DFT results

* Ga2 S3 (space group No. 44), p-type carriers: HSE06 + SOC thermoelectric power at 300 K and a carrier density of 1e+18 cm⁻³ 573 μV K⁻¹, thermoelectric power at 300 K and a carrier density of 1e+19 cm⁻³ 376 μV K⁻¹, thermoelectric power at 300 K and a carrier density of 1e+20 cm⁻³ 191 μV K⁻¹, thermoelectric power at 300 K and a carrier density of 1e+21 cm⁻³ 62 μV K⁻¹
* BaPdSi (space group P213), electrons: HSE06 + SOC thermoelectric power at 300 K and a carrier density of 1e+18 cm⁻³ 8 μV K⁻¹, thermoelectric power at 300 K and a carrier density of 1e+19 cm⁻³ 8 μV K⁻¹, thermoelectric power at 300 K and a carrier density of 1e+20 cm⁻³ 8 μV K⁻¹, thermoelectric power at 300 K and a carrier density of 1e+21 cm⁻³ 6 μV K⁻¹